NbAl₃ (niobium trialuminide) (I4/mmm), D0₂₂ type, tensile loading along [001] superimposed on 4 GPa hydrostatic pressure held fixed, remaining stresses relaxed, stress and strain referred to the pressurized reference state
functional: r2SCAN
ε_trans along [100] at ε_axial = +15%: -1.3 %